{"compound": "In₅GaN₆", "space_group": "P3m1", "system": "-3% uniaxial strain along [11-20], other dimensions held", "method": "r²SCAN", "⟨dNN⟩ [Å]": 2.084, "shortest In–neighbor distance in the first coordination shell [Å]": 2.119, "maximum first-shell In–neighbour separation r_max [Å]": 2.169}
{"compound": "WTiS₂Se₂", "space_group": "P6̄m2", "system": "on the lattice of WNbS2Se2", "method": "PBE+D3(BJ)", "⟨dNN⟩ [Å]": 2.478, "mean bond length between the Ti site and its 6 nearest neighbours [Å]": 2.522}